CdCuF₄ (space group I4/mcm, tetragonal)
functional: SevenNet-0 (machine-learned potential)
formation energy: -1.84 eV/atom

TaNb₃As₂Sb₂ (space group Pmm2, orthorhombic)
functional: r2SCAN
formation energy: -0.42 eV/atom

In₄ScAlAs₄N₂ (space group P3m1, trigonal)
functional: PET-MAD-S 1.6 (machine-learned potential)
formation energy: -0.37 eV/atom

rhombohedral diindium trioxide
functional: LDA
formation energy: -1.93 eV/atom
experiment: formation enthalpy = -925.92 kJ/mol (α, 298 K)